Computed values

In2 P1 Sb1 in R3m
functional: DFT-PBEsol
bulk modulus K: 51 GPa

BaSr3 in Fm-3m
functional: DFT-PBEsol
bulk modulus K: 12 GPa

Ba1 Cu4 O4 Sr1 in I-4m2
functional: SevenNet-l3i5 (machine-learned potential)
bulk modulus K: 70 GPa

platinum (Pt) in Fm-3m
functional: PW91
bulk modulus K: 247 GPa
observed: bulk modulus = 276.4 GPa (300 K, Vinet fit, shock compression)

TeSe in P4/mmm
functional: DFT-PBEsol
bulk modulus K: 50 GPa

Al1 Cu2 Ni1 in F-43m
functional: DFT-PBEsol
bulk modulus K: 169 GPa

PtBi2 in I4/mmm
functional: DFT-PBE
bulk modulus K: 52 GPa

Li4SiGeO6 in Cm
functional: MACE-MPA-0 (machine-learned potential)
bulk modulus K: 75 GPa

Cd3 Mg2 O6 Zn1 in Cm
functional: SevenNet-0 (machine-learned potential)
bulk modulus K: 104 GPa

Ga1 N5 Sc4 in C2/m
functional: DFT-PBEsol
bulk modulus K: 216 GPa

Cl2 Cs1 I1 Sn1 in P4/mmm
functional: PET-OMAD-S (machine-learned potential)
bulk modulus K: 22 GPa

Cu2 Pd5 in C2/m
functional: MEAM (force field)
bulk modulus K: 178 GPa